DFT results

| formula | space group | system | expt. | theory | result |
|---|---|---|---|---|---|
| La4Si3 | I-43d, no. 220 | - | - | hybrid DFT (HSE06) | magnetization M 0.00 μB per atom |
| Au2SbS2 | C2/m, no. 12 | - | - | hybrid DFT (HSE06) | theoretical E_g 1.47 eV |
| α-Hf | - | (10-10) slab | Hf (P63/mmc): work function 3.53 eV (Richardson plot, bulk metal, thermionic emission) | DFT (r2SCAN) | work function 3.88 eV |
| Ba2La2Cu2Ti2O11 | P4/mmm, no. 123 | - | - | DFT (r2SCAN) | enthalpy of formation -2.95 eV atom⁻¹ |
| Na2PtS2 | Cmc21, no. 36 | - | - | HSE06+D3 | average volume per atom 18.6 Å3/atom |
| ordered Mg0.5Cd0.5Te | P-4m2, no. 115 | (113) slab | - | r2SCAN+rVV10 | γ_surf 0.56 J m-2 |
| Bi5Fe2O12 | C2/m, no. 12 | - | - | r2SCAN+U | bulk modulus B_0 133 GPa |
| Ca10V6O25 | P-6, no. 174 | - | - | hybrid DFT (HSE06) | HSE06 lattice thermal conductivity in the a direction at 300 K from the phonon BTE 1.10 W/mK; bb component of the lattice thermal conductivity tensor at 300 K (BTE with HSE06 force constants) 1.10 W/mK; κ_L along c at 300 K (HSE06, phonon BTE) 1.32 W/mK; phonon MFP at 50% of cumulative κ_L at 300 K from the HSE06 Boltzmann transport equation 8.2 nm; isotopically pure mean κ_L at 300 K (HSE06, BTE) 1.18 W/mK; 4ph share of the total scattering rate of heat-carrying phonons at 300 K (HSE06 phonon BTE) 27.8 % |
| CaMn2Ge2 | I4/mmm | (104) surface | - | DFT (r2SCAN) | γ_surf 1.07 J m-2 |
| CuGe2As3 | Cc, no. 9 | - | - | DFT-PBEsol | theoretical density 5.50 g/cc; E_compound − E_competing phases 12 meV atom⁻¹; DOS at the Fermi level 0.06 per eV per atom |
| Mg2(BO3)F | Pnma | (210) surface | - | DFT (r2SCAN) | IP 6.20 eV |
| ordered AlSe0.5S0.5 | P3m1, no. 156 | (11-20) slab | - | r2SCAN+rVV10 | IP 4.67 eV |